At the optB88-vdW level, Au3Ag9Sn4 [P3m1] (remark: doubtful: it includes the strain energy of another functional's geometry) shows a heat of formation of 0.15 eV/atom.